Compound; Space group; Case; Theory; Result
Cd3HgS3Se; R3m, no. 160; in the HgZn3S3Se lattice; HSE06; theoretical E_gap 1.5 eV
Sr3Ti2GeO9; P-3m1; -; HSE06; average volume per atom 12 Å³/atom
Ba2GaNbO6; Fm-3m, no. 225; -; PBEsol; ε_s 31
AuCa2Pd; Fm-3m, no. 225; -; PBEsol; average volume per atom 22 Å³/atom
Ga4In2PSb5; P3m1, no. 156; in the In2Ga4PAs5 lattice; HISS; theoretical E_gap 0.6 eV
LuNaPo2; R-3m, no. 166; -; PBEsol; Debye temperature derived from elastic moduli 155.8 K
FeV4W3; Im-3m, no. 229; -; r²SCAN; near-Fermi-level density of states (DOS, window half-width ≈ 0.2 eV) 0.468 states/eV per atom
As3Ga7NP3; R3m, no. 160; -; PET-OMat-S (machine-learned potential); ΔE_f -0.3 eV per atom
Al6Co4NbTa; I4/mmm, no. 139; (100) in-plane biaxial strain of +1%; HSE06; theoretical E_gap 0.0 eV
AlRuTa2; Immm, no. 71; -; WC; "near-Fermi-level density of states (DOS, window half-width ≈ 0.2 eV) 0.680 states/eV per atom; Fermi velocity averaged over the Fermi surface 3.853 10⁵ m/s"
Cd2Cu4S3Se3; P3m1, no. 156; -; PBEsol; bulk modulus 73 GPa
Pt5Al; P-62m; -; RPA@r2SCAN; ΔE_f -0.4 eV per atom